Calculated properties

Within MACE-MPA-0 (machine-learned potential), MoTiRu₂Si₄ (Pm) is found to have an atomic volume of 13.6 Å^3/atom.

Within PET-OMAD-S (machine-learned potential), Pb₂TlRbCl₆ (R3) is found to have an atomic volume of 33.4 Å^3/atom.

Within DFT (PBEsol), MnFrBr₂Cl (Cmcm) (remark: not the ground state) is found to have an atomic volume of 31.2 Å^3/atom.

PbTlRh₂Ca (I4mm) (at 5 GPa) was studied in r2SCAN meta-GGA, where its atomic volume equals 21.6 Å^3/atom.